LC-ωPBE run on germanium dangling bond with two O back-bonds and one Ge back-bond near the GeO₂/Ge(001) interface (model no. 2), 1.1 Å into the amorphous GeO2 from interface 1, total charge 0, reaction: Ge• + HF → Ge-F + H (remark: one path at one site in one model; an end point may not be fully relaxed; not checked against measurements) finished: ΔE_FS vs. DB⁰ + HF(g) = 0.78 eV, reaction energy for infinitely separated reactants and products = 0.72 eV
HSE run on SiO2 on Si0.75Ge0.25(001) strained to Si, Si dangling bond (backed by two Si and one Ge, a model of the Pb1 centre) near the interface, 1.0 Å into the Si0.75Ge0.25 from interface 1, total charge 0, reaction: Si• + HF → Si-F + H (remark: one path at one site in one model; an end point may not be fully relaxed; not checked against measurements) finished: ΔE_FS vs. DB⁰ + HF(g) = 0.62 eV, reaction energy for infinitely separated reactants and products = 0.59 eV
HISS run on a Si dangling bond (backed by two C and one N) near the interface of nitrided SiO2 on 4H-SiC(11-20), 0.6 Å into the 4H-SiC from interface 1, total charge 0, reaction: Si• + HF → Si-F + H (remark: one path at one site in one model; the products have a lower arrangement; not checked against measurements) finished: ΔE_FS vs. DB⁰ + HF(g) = -0.26 eV
HSE run on dangling bond of N3≡Ga• type near the SiO₂ interface with both polar faces of Al₀.₂₅Ga₀.₇₅N, 0.6 Å into the Al0.25Ga0.75N from interface 1, the metal face, (0001), of Al0.25Ga0.75N against SiO2, total charge 0, reaction: among the atoms of Ga• + HF, a step that breaks O-H and forms O-H (remark: one path at one site in one model; not checked against measurements) finished: ΔE_FS vs. DB⁰ + HF(g) = -0.37 eV, reaction energy for infinitely separated reactants and products = 0.65 eV